Computed values

As measured, GaAs0.5Sb0.5 (alloy, F-43m) has a band gap of 0.81 eV. With r²SCAN, we obtain for monoclinic ordered GaAs0.5Sb0.5 [Cm] a calculated band-gap energy of 0.40 eV.
With GGA-PBEsol, we obtain for RbMgInCl6 [P312] a calculated band-gap energy of 3.85 eV.